Computed values

Within the RPA on formation and cohesion (on PBEsol's orbitals), trigonal LiRh2Al3 (P-3m1, no. 164) is found to have a formation energy by the RPA of -0.82 eV per atom and a cohesive energy by the RPA of 4.47 eV per atom.